First-principles data

As measured, Si (diamond, Fd-3m) has a band gap of 1.11 eV (298 K). We ran HSE06 on Si (I-42d) and found that its computed band gap Eg is 1.32 eV.
We ran HSE06 on AgOCN (#11) and found that its computed band gap Eg is 4.43 eV.
We ran HSE06 on FeSbTe (#14) and found that its computed band gap Eg is 1.19 eV.
We ran HSE06 on BaAl2TiO6 (#12) and found that its computed band gap Eg is 4.89 eV.
When Eu2CuBe3Ge4 (#115) is calculated with PBE, the computed band gap Eg is 0.00 eV.
When Ca2VTcO6 (#14) is calculated with r²SCAN+U, the computed band gap Eg is 0.81 eV.
We ran HSE06 on CaPdO3 (#148) and found that its computed band gap Eg is 3.06 eV.
We ran an optimally tuned hybrid with spin-orbit coupling on BaAlH5 (Pna21) and found that its computed band gap Eg is 4.65 eV.
As measured, LuFeO3 (orthorhombic perovskite, Pnma) has an optical gap of 2.06 eV (powder, direct-transition Tauc fit, UV-vis absorbance). We ran r²SCAN+U on LuFeO3 (Fddd) and found that its computed band gap Eg is 2.26 eV.
When YMgPt2 (#194) is calculated with r2SCAN, the computed band gap Eg is 0.00 eV.
As measured, MgSiO3 (enstatite, Pbca) has a band gap of 8.8 eV (300 K, normal-incidence specular reflectance). We ran GW (G0W0 from r²SCAN) on MgSiO3 ilmenite and found that its computed band gap Eg is 9.70 eV.
When MoPO4 (#63) is calculated with HSE06, the computed band gap Eg is 3.44 eV.